Calculated properties

HSE06 ΔSCF on r2SCAN geometries predicts that a Ga atom (neighbours O at 1.79, 1.85, 1.94 and 2.07 Å; nearest metal Ga at 3.01 Å; 2.43 Å from the defect) at an O vacancy (charge +2; the missing O was bonded to 3 Ga; nearest metals Ga at 2.4 Å, Ga at 2.5 Å, Ga at 2.6 Å, Ga at 3.5 Å and Ga at 3.5 Å) in amorphous form of Ga2O3 (remark: not checked against measurements; a learned potential made the glass; includes a lasting rearrangement of the glass; without the cell's charged background, about 0.2 eV higher per unit of positive charge) has an EB(Ga 2p) − ⟨EB(Ga 2p, defect-free film)⟩ of 1.25 eV. LAK ΔSCF on r2SCAN geometries predicts that a Ga atom (neighbours O at 1.86, 1.87, 1.88 and 1.89 Å; nearest metal Ga at 2.91 Å; 2.47 Å from the defect) at interstitial H (charge +1; as a hydroxyl; nearest metals Ga at 2.5 Å, In at 2.6 Å, In at 2.6 Å, In at 2.9 Å and In at 2.9 Å) in amorphous indium gallium oxide with an atomic In:Ga ratio of 1:2 (remark: not checked against measurements; a learned potential made the glass; includes a lasting rearrangement of the glass; without the cell's charged background, about 0.2 eV higher per unit of positive charge) has an EB(Ga 2p) − ⟨EB(Ga 2p, defect-free film)⟩ of 0.40 eV. LAK ΔSCF on r2SCAN geometries gives a Ga atom (neighbours O at 1.83, 1.87, 1.88 and 2.34 Å; H at 1.69 Å; nearest metal Ga at 2.93 Å; 1.69 Å from the defect) at an O vacancy holding one H (charge +1; as H on metal; the missing O was bonded to 1 In, 1 Ga and 2 Zn; nearest metals Ga at 1.9 Å, Zn at 2.0 Å, In at 2.3 Å, Zn at 2.6 Å and Ga at 3.5 Å) in amorphous InGaZnO4 of low density (5.53 g/cm³) (remark: not checked against measurements; a learned potential made the glass; without the cell's charged background, about 0.2 eV higher per unit of positive charge) an EB(Ga 2p) − ⟨EB(Ga 2p, defect-free film)⟩ of 0.42 eV. HSE06 ΔSCF on r2SCAN geometries predicts that a Ga atom (with a share of the trapped electrons; neighbours O at 1.86, 1.91 and 1.97 Å; nearest metal Ga at 2.63 Å; 1.52 Å from the defect) at an O vacancy (charge 0; the missing O was bonded to 2 Ga and 1 Zn; nearest metals Ga at 1.4 Å, Ga at 1.5 Å, Zn at 2.1 Å, Ga at 2.8 Å and Ga at 3.7 Å) in amorphous indium gallium zinc oxide with an atomic ratio of In:Ga:Zn = 2:1:1 (remark: not checked against measurements; a learned potential made the glass) has an EB(Ga 2p) − ⟨EB(Ga 2p, defect-free film)⟩ of -0.33 eV.